| Compound | Functional | Remark | Result |
|---|---|---|---|
| amorphous Si31Al25Y24B20 oxide | r²SCAN with HSE06's shift | a learned potential made the glass | calculated Tauc gap 6.36 eV; refractive index at 633 nm 1.657 |
| a-(TiO₂)₀.₆₁(GeO₂)₀.₃₉ | r²SCAN with HSE06's shift | a learned potential made the glass | calculated Tauc gap 4.26 eV; refractive index at 633 nm 2.129 |
| a-(TiO₂)₀.₈₂₂(Nb₂O₅)₀.₁₁₁(SiO₂)₀.₀₆₇ | r²SCAN with HSE06's shift | a learned potential made the glass | calculated Tauc gap 4.07 eV; refractive index at 633 nm 2.333 |
| amorphous Si51B27Na22 oxide | r²SCAN with HSE06's shift | a learned potential made the glass | calculated Tauc gap 6.73 eV; refractive index at 633 nm 1.479 |
| a-Ge₁₃Se₃₇S₅₀ (at.%) | r²SCAN with HSE06's shift | a learned potential made the glass; this method failed a lab check: Tauc gap, between like materials | calculated Tauc gap 1.91 eV |
| amorphous La41Ti29Ta21Hf9 oxide | r²SCAN with HSE06's shift | a learned potential made the glass | calculated Tauc gap 4.51 eV; refractive index at 633 nm 2.129 |
| a-(HfO₂)₀.₇₂₉(Al₂O₃)₀.₁₀₅(ZrO₂)₀.₁₆₆ | r²SCAN with HSE06's shift | a learned potential made the glass | calculated Tauc gap 5.45 eV; refractive index at 633 nm 2.032 |
| a-(TiO₂)₀.₈₃(PbO)₀.₁₇ | r²SCAN with HSE06's shift | a learned potential made the glass | calculated Tauc gap 3.82 eV; refractive index at 633 nm 2.410 |
| a-(La₂O₃)₀.₃₃₃(HfO₂)₀.₅₀₇(PbO)₀.₁₆ | r²SCAN with HSE06's shift | a learned potential made the glass | calculated Tauc gap 4.01 eV; refractive index at 633 nm 2.137 |
| a-Ag₂₁Ge₂₃Te₂₆S₃₀ (at.%) | r²SCAN with HSE06's shift | a learned potential made the glass; this method failed a lab check: Tauc gap, between like materials | calculated Tauc gap 0.830 eV |
| a-Si₀.₅₄B₀.₄₆O₁.₄₉₃N₀.₁₈₅ | r²SCAN with HSE06's shift | a learned potential made the glass | calculated Tauc gap 5.75 eV; refractive index at 633 nm 1.502 |
| a-Hf₀.₈₄Lu₀.₁₆O₁.₂₈N₀.₄₂₇ | r²SCAN with HSE06's shift | a learned potential made the glass | calculated Tauc gap 3.73 eV; refractive index at 633 nm 2.284 |
| a-B₀.₄₃Al₀.₂₉Si₀.₂₈O₀.₈₂N₀.₅₄₇ | r²SCAN with HSE06's shift | a learned potential made the glass | calculated Tauc gap 5.15 eV; refractive index at 633 nm 1.711 |
| amorphous Ge28Te48Se24 | r²SCAN with HSE06's shift | a learned potential made the glass; this method failed a lab check: Tauc gap, between like materials | calculated Tauc gap 0.887 eV |
| a-(TiO₂)₀.₅₁(TeO₂)₀.₄₉ | r²SCAN with HSE06's shift | a learned potential made the glass | calculated Tauc gap 3.67 eV; refractive index at 633 nm 2.284 |
| a-(TiO₂)₀.₅₁(PbO)₀.₄₉ | r²SCAN with HSE06's shift | a learned potential made the glass | calculated Tauc gap 3.51 eV; refractive index at 633 nm 2.399 |